Computed values

Within DFT-PBEsol, ScZnInO$_{4}$ in R3m, No. 160 ((0001) in-plane biaxial strain of +1%) is found to have a strain energy of 2.273 meV/atom and a mean biaxial stress (tension positive) of 3.045 GPa.

Within DFT-PBE, SiGe$_{2}$N$_{4}$ in P2$_{1}$/m, No. 11 is found to have a cell length a of 7.938 angstrom, a length of lattice vector b of 3.045 angstrom, a unit-cell parameter c of 7.970 angstrom, a ρ of 4.547 g/cc, an average nearest-neighbor distance of 1.788 angstrom and an interaxial angle β in the conventional cell of 119.6 degrees.

Within WC, PtNiSi$_{2}$ in Pmc2$_{1}$, No. 26 (+2% uniaxial strain parallel to [010]) (remark: doubtful: it includes the strain energy of another functional's geometry) is found to have a strain energy of 5.476 meV/atom.

Within DFT-PBEsol, Mn$_{2}$PBr in R-3m, No. 166 (at the lattice parameters of Mn$_{2}$PCl) is found to have a largest on-site spin moment of 3.515 Bohr magnetons.

Within HSEsol, ZnSn$_{3}$O$_{4}$ in I4mm, No. 107 (-2% uniaxial strain parallel to [001]) is found to have a computed band gap of 1.9 eV.

Within DFT-PBE, GaAlO3 in P21 (-0.75% uniaxial strain along [100]) is found to have an average volume per atom of 14 Å3/atom.

Ni$_{2}$AlO$_{4}$ in Fd-3m, No. 227 was studied in DFT-r2SCAN, where its net spin moment equals 0.4 μB/atom.

Within Tersoff (force field), Ge$_{3}$Si$_{2}$ in R-3m, No. 166 ((0001) in-plane biaxial strain of +2.4%) is found to have a strain energy of 14.60 meV/atom and a mean biaxial stress (tension positive) of 4.365 GPa.

Within DFT-PBE, SrCaHfIrO6 in I-4 is found to have a net spin moment of 0.1 μB/atom.

Within DFT (LDA), TiWO$_{5}$ in Pmc2$_{1}$, No. 26 is found to have a computed band gap of 1.2 eV.

As measured, unstrained Ru2Si3 (tetragonal (high-temperature), P-4c2) has a band gap of 0.44 eV (high-temperature phase, from resistivity, resistivity vs temperature). tetragonal Ru2Si3 in P-4c2 (+0.75% biaxial strain in the (001) plane) was studied in HSE06@PBE, where its computed E$_{g}$ (direct) equals 0.742 eV.

Ca2Zr2Se3Te3 in Amm2 was studied in DFT-PBE, where its average volume per atom equals 33 Å3/atom.

Within DFT-PBEsol, Al$_{2}$AsSb in R3m, No. 160 is found to have a ρ of 3.994 g/cc, an average nearest-neighbor distance of 2.518 angstrom, a cell length a of 4.188 angstrom, a unit-cell parameter c of 20.58 angstrom and an average distance from the Al site to its 4 nearest neighbors of 2.569 angstrom.

Ge$_{2}$Au$_{2}$Te$_{5}$ in P-3m1, No. 164 (P-3m1 ordered phase, 14% dissimilar pairs) was studied in DFT-r2SCAN (remark: doubtful: it includes the strain energy of another functional's geometry), where its formation enthalpy equals 0.0 eV per atom.

Experimentally, CuCl (F-43m) has a band gap of 3.4 eV (zincblende). zinc-blende CuCl in F-43m was studied in PW91, where its computed band gap equals 0.6 eV.

Within DFT-PBE, Ti$_{6}$Co$_{16}$SiAs$_{6}$ in Fm-3m, No. 225 is found to have a net spin moment of 0.0 μB/atom.